Simulation summary

When rock salt TiC (space group Fm-3m) is calculated with LDA (VWN), the density of states within about 0.4 eV of the Fermi energy is 0.168 states/eV per atom.

We ran r²SCAN+rVV10 on Mn4Co8Sn3Pb (space group Pm-3m) and found that its density of states within about 0.4 eV of the Fermi energy is 0.569 states/eV per atom, its spin polarization ratio near the Fermi energy is -3.11 %, its largest on-site spin moment is 3.486 μ_B and its mixing enthalpy with respect to Fm-3m MnCo2Sn and Fm-3m MnCo2Pb is 1.372 meV atom⁻¹.

We ran DFT (LDA) on CaCu3AuAl8 (space group C2/m) and found that its density of states within about 0.4 eV of the Fermi energy is 0.239 states/eV per atom.

We ran DFT (LDA) on Nb-site Bi in A15 Nb3Ir (1 in 24) and found that its density of states within about 0.4 eV of the Fermi energy is 0.759 states/eV per atom.

When OsSi (space group Pm-3m) is calculated with HSE12s, the density of states within about 0.4 eV of the Fermi energy is 0.107 states/eV per atom.

When Ba2Rh (space group P-3m1) is calculated with DFT-HSE06, the density of states within about 0.4 eV of the Fermi energy is 0.544 states/eV per atom.

When Sc4SbTe3 (space group Cmmm) is calculated with DFT (LDA), the density of states within about 0.4 eV of the Fermi energy is 0.709 states/eV per atom.

When C-site B (site 3 of 5) in W2TiSi2C5 (space group R3m) (1 in 20) is calculated with DFT-HSE06, the density of states within about 0.4 eV of the Fermi energy is 0.252 states/eV per atom.

When B-site Ga in beta-WB (1 in 14) is calculated with DFT-r2SCAN, the density of states within about 0.4 eV of the Fermi energy is 0.360 states/eV per atom.

When a neutral Cu-site vacancy (5-fold site) in LaCu3Ga4 (space group P4/mmm) (32-atom cell) is calculated with r²SCAN+SOC, the density of states within about 0.4 eV of the Fermi energy is 0.411 states/eV per atom.

When In-site Cd in ScAg2In4 (space group P4/mmm) (1 in 16) is calculated with DFT-r2SCAN, the density of states within about 0.4 eV of the Fermi energy is 0.358 states/eV per atom.

We ran DFT-HSE06 on Cd substituting for Au in MgScPtAu (space group F-43m) (1 in 16) and found that its density of states within about 0.4 eV of the Fermi energy is 0.407 states/eV per atom.

We ran r²SCAN+SOC on a neutral Cu-on-Pt antisite (next to 4 Hf and 8 Pt) in HfPt6Cu (space group P4/mmm) (32-atom cell) and found that its density of states within about 0.4 eV of the Fermi energy is 0.720 states/eV per atom.

We ran DFT (LDA) on Al-site Sn in Ir7Al (space group Fm-3m) (1 in 4) and found that its density of states within about 0.4 eV of the Fermi energy is 0.845 states/eV per atom.

When Ti2FePt (space group P4/mmm) is calculated with DFT-HSE06, the density of states within about 0.4 eV of the Fermi energy is 0.542 states/eV per atom.

We ran r²SCAN+rVV10 on cubic perovskite SrFeO3 (space group Pm-3m) and found that its density of states within about 0.4 eV of the Fermi energy is 0.163 states/eV per atom, its spin polarization ratio near the Fermi energy is 11.41 % and its largest on-site spin moment is 3.294 μ_B. Experiment gives it an ordered moment of 2.7 μB (cubic perovskite, for Fe, spiral order, near-stoichiometric oxygen).

When neutral C in an interstitial position in LaIrCoP2 (space group I-4m2) (25-atom cell) is calculated with DFT-r2SCAN, the density of states within about 0.4 eV of the Fermi energy is 0.557 states/eV per atom.

When Te-site As (next to 2 Ti and 1 Zr) in ZrTiSe3Te (space group Pm) (1 in 4) is calculated with HSE06+D3(BJ), the density of states within about 0.4 eV of the Fermi energy is 0.167 states/eV per atom.

When Nb-site Mo (3-fold site) in HfNb2WC3 (space group R3m) (1 in 14) is calculated with HISS, the density of states within about 0.4 eV of the Fermi energy is 0.169 states/eV per atom.

When Ag12Zn3Al (space group P4/mmm) is calculated with vdW-DF3-opt2, the density of states within about 0.4 eV of the Fermi energy is 0.296 states/eV per atom.

When a neutral Zr-site vacancy (14-fold site) in Zr6RhAs2 (space group P31m) (27-atom cell) is calculated with r²SCAN+D3(BJ), the density of states within about 0.4 eV of the Fermi energy is 0.748 states/eV per atom.

When MgIrRhAl (space group F-43m) is calculated with DFT-PBEsol, the density of states within about 0.4 eV of the Fermi energy is 0.325 states/eV per atom.

We ran r²SCAN+rVV10 on a neutral Hf-site vacancy (next to 3 S) in Hf3S3Se2Te (space group P3m1) (36-atom cell) and found that its density of states within about 0.4 eV of the Fermi energy is 0.114 states/eV per atom.

We ran OFR2 on L12 VIr3 and found that its density of states within about 0.4 eV of the Fermi energy is 0.629 states/eV per atom.

We ran PBEsol+SOC on Mo3B2 (space group P4/mbm) and found that its density of states within about 0.4 eV of the Fermi energy is 0.544 states/eV per atom.

When AuCu5Zn2 (space group Pbam) is calculated with HISS, the density of states within about 0.4 eV of the Fermi energy is 0.204 states/eV per atom.

When Hf-site Sn in Hf3N (space group P6_322) (1 in 18) is calculated with HISS, the density of states within about 0.4 eV of the Fermi energy is 0.284 states/eV per atom.

We ran DFT-r2SCAN on neutral C in an interstitial position in Co2Pt (space group I4/mmm) (27-atom cell) and found that its density of states within about 0.4 eV of the Fermi energy is 0.837 states/eV per atom, its spin polarization ratio near the Fermi energy is -60.93 %, its net spin magnetic moment per cell is 35.26 μ_B and its largest on-site spin moment is 1.998 μ_B.

When HfZrTiNi (space group I4/mmm) is calculated with MS1, the density of states within about 0.4 eV of the Fermi energy is 1.058 states/eV per atom.

When InGa5N5As (space group Cm) is calculated with DFT-r2SCAN, the density of states within about 0.4 eV of the Fermi energy is 0.044 states/eV per atom.

When a neutral In-site vacancy in Ag3CuIn8 (space group P422) (24-atom cell) is calculated with DFT-HSE06, the density of states within about 0.4 eV of the Fermi energy is 0.357 states/eV per atom.

When UOTe (space group P4/nmm) is calculated with DFT-PBEsol (remark: doubtful), the density of states within about 0.4 eV of the Fermi energy is 1.692 states/eV per atom and the spin polarization ratio near the Fermi energy is 91.85 %.